Computed values

| formula | theory | remark | result |
|---|---|---|---|
| a-SiO2 with an In3Mn metal gate | r2SCAN meta-GGA | a learned potential made the glass | effective work function 4.024 eV; work function of the parted electrode 4.123 eV; unrelaxed work of separation 0.039 J/m² |
| Hf on amorphous Al2O3 | r2SCAN meta-GGA | a learned potential made the glass; this method failed a lab check: effective work function on HfO₂ | effective work function 3.542 eV |
| Mo3Au on amorphous ZrO2 | r2SCAN meta-GGA | a learned potential made the glass; this method failed a lab check: effective work function on HfO₂ | effective work function 4.232 eV |
| a-HfO2 with a PtZr metal gate | r2SCAN meta-GGA | a learned potential made the glass; this method failed a lab check: effective work function on HfO₂ | effective work function 3.655 eV |
| a-ZrO2 with a crystalline WAlC2 metal gate, with 7 interfacial O atoms per nm² | r2SCAN meta-GGA | a learned potential made the glass; this method failed its lab check | effective work function 3.840 eV |
| largely disordered LuW on amorphous HfO2 with 7 O/nm² between them | r2SCAN meta-GGA | a learned potential made the glass; this method failed its lab check | effective work function 3.369 eV |
| a-ZrO2 with a crystalline Hf3ZrN4 metal gate, with 7 interfacial O atoms per nm² | r2SCAN meta-GGA | a learned potential made the glass; this method failed its lab check | effective work function 4.135 eV |
| a-ZrO2 with a crystalline MoTiN2 metal gate, with 7 interfacial O atoms per nm² | r2SCAN meta-GGA | a learned potential made the glass; this method failed its lab check | effective work function 5.410 eV |
| a-HfO2 with a crystalline HfV metal gate, with 7 interfacial O atoms per nm² | r2SCAN meta-GGA | a learned potential made the glass; this method failed its lab check | effective work function 3.514 eV |
| a-Al2O3 with a crystalline NbYN2 metal gate, with 7 interfacial O atoms per nm² | r2SCAN meta-GGA | a learned potential made the glass; this method failed its lab check | effective work function 5.062 eV |
| a-ZrO2 with a crystalline CuMo metal gate | r2SCAN meta-GGA | a learned potential made the glass; this method failed its lab check | effective work function 3.911 eV |
| a-Al2O3 with an OsW metal gate | r2SCAN meta-GGA | a learned potential made the glass; this method failed a lab check: effective work function on HfO₂ | effective work function 4.275 eV |
| a-SiO2 with a Ta3Al metal gate | r2SCAN meta-GGA | a learned potential made the glass | effective work function 3.982 eV; work function of the parted electrode 4.151 eV |
| crystalline TiVN2 on amorphous ZrO2 with 2 O/nm² between them | r2SCAN meta-GGA | a learned potential made the glass; this method failed its lab check | effective work function 4.362 eV |
| a-Al2O3 with a crystalline CdTi metal gate | r2SCAN meta-GGA | a learned potential made the glass; this method failed its lab check | effective work function 3.644 eV |
| crystalline Hf3TiN4 on amorphous Al2O3 | r2SCAN meta-GGA | a learned potential made the glass; this method failed its lab check | effective work function 4.984 eV |
| NbRh on amorphous HfO2 | r2SCAN meta-GGA | a learned potential made the glass; this method failed a lab check: effective work function on HfO₂ | effective work function 3.903 eV |
| a-HfSiO4 with a crystalline HfTaN2 metal gate, with 2 interfacial O atoms per nm² | r2SCAN meta-GGA | a learned potential made the glass; this method failed its lab check | effective work function 5.346 eV |
| a-ZrO2 with a CoSb metal gate | r2SCAN meta-GGA | a learned potential made the glass; this method failed a lab check: effective work function on HfO₂ | effective work function 4.691 eV |
| Ir3Bi on amorphous HfO2 | r2SCAN meta-GGA | a learned potential made the glass; this method failed a lab check: effective work function on HfO₂ | effective work function 4.271 eV |
| a-Al2O3 with a crystalline Mo3ZrC4 metal gate, with 2 interfacial O atoms per nm² | r2SCAN meta-GGA | a learned potential made the glass; this method failed its lab check | effective work function 4.267 eV |
| crystalline Ta3NbN4 on amorphous Al2O3 with 4.5 O/nm² between them | r2SCAN meta-GGA | a learned potential made the glass; this method failed its lab check | effective work function 4.914 eV |
| a-HfO2 with a crystalline Zr3Mo metal gate, with 2 interfacial O atoms per nm² | r2SCAN meta-GGA | a learned potential made the glass; this method failed its lab check | effective work function 3.522 eV |
| a-ZrO2 with a largely disordered LuTa metal gate | r2SCAN meta-GGA | a learned potential made the glass; this method failed its lab check | effective work function 3.523 eV |
| a-HfO2 with a RuW metal gate | r2SCAN meta-GGA | a learned potential made the glass; this method failed a lab check: effective work function on HfO₂ | effective work function 4.092 eV |
| a-HfO2 with a largely disordered Cr3Y metal gate, with 2 interfacial O atoms per nm² | r2SCAN meta-GGA | a learned potential made the glass; this method failed its lab check | effective work function 3.386 eV |
| a-HfO2 with a crystalline Mo3YN4 metal gate, with 7 interfacial O atoms per nm² | r2SCAN meta-GGA | a learned potential made the glass; this method failed its lab check | effective work function 3.914 eV |
| crystalline Ti3HfN4 on amorphous ZrO2 | r2SCAN meta-GGA | a learned potential made the glass; this method failed its lab check | effective work function 3.684 eV |
| a-Al2O3 with a crystalline V metal gate, with 4.5 interfacial O atoms per nm² | r2SCAN meta-GGA | a learned potential made the glass; this method failed its lab check | effective work function 4.137 eV |
| a-SiO2 with a Zn3Y metal gate | r2SCAN meta-GGA | a learned potential made the glass | effective work function 3.570 eV; work function of the parted electrode 3.127 eV |
| a-ZrO2 with a crystalline Nb3Cr metal gate | r2SCAN meta-GGA | a learned potential made the glass; this method failed its lab check | effective work function 3.712 eV |
| a-ZrO2 with a Mo3Pt metal gate | r2SCAN meta-GGA | a learned potential made the glass; this method failed a lab check: effective work function on HfO₂ | effective work function 4.166 eV |